rhombohedral CdIn₄P₄Se (R3m, No. 160) | AM05 | computed smallest direct gap: 0.439 eV
monoclinic ordered Mg₀.₂₅Cd₀.₂₅Hg₀.₅Te (Pm, No. 6) | PBEsol+D3(BJ) | computed band gap: 0.68 eV
trigonal Pt₂LiB (platinum lithium boride) (P3̄m1, No. 164) | HSE12s | volume: 13.5 Å³ per atom
rhombohedral Mg₃AlGaO₆ (magnesium aluminum gallium oxide) (R3m, No. 160) | OFR2 | volume: 10.8 Å³ per atom